DFT results

According to r2SCAN+rVV10, a RhAl(110)/Pca2_1-ZrO$_{2}$(001)/RhAl(110) heterostructure under short-circuit boundary conditions (8 cation planes thick, CsCl-type RhAl strained to fit the film, abrupt single-domain model, polarization counted from cubic fluorite, polarized from bottom to top, with one O moved from the film's outermost layer into the electrode at the bottom interface, one per 80 Å², neutral cell, planes counted from the interface that the polarization points away from) (remark: not checked against measurements; the moved atom left the layer that it was put in) has an energy shift of the bands in cation layer 7 upon defect formation (E$_{F}$ set to zero) of -0.03 eV and an energy shift of the bands in cation layer 8 upon defect formation (E$_{F}$ set to zero) of 0.00 eV.